crystal & space group & system & functional & result \\
\hline
CuAu-ordered AlAs$_{2}$Ga & - & - & r2SCAN+rVV10 & B$_{0}$ 76 GPa \\
Ba$_{2}$O$_{8}$Pb$_{3}$ & C2/m & temperature: 300 & r²SCAN & κ$_{L}$ along the highest-κ direction at 300 K (r2SCAN, BTE) 5.45 W/(m K); r2SCAN-BTE orientationally averaged lattice thermal conductivity at 300 K in the isotopically pure limit 4.57 W/(m K); fractional four-phonon contribution to the inverse lifetime of heat-carrying phonons at 300 K from Boltzmann transport theory at the r2SCAN level 4.3 %; mean free path above which phonons carry half of the heat at 300 K (Boltzmann transport, r²SCAN) 59.8 nm; κ$_{L}$ along a at 300 K (BTE, r2SCAN) 3.91 W/(m K); lattice thermal cond. κ$_{latt}$ ∥ b (T = 300 K, r2SCAN, Boltzmann eq.) 4.47 W/(m K) \\